- hexagonal NbTaK2O4 (P-6m2): hybrid DFT (HSE06) computed smallest valence-to-conduction band separation at the same k-point 2.06 eV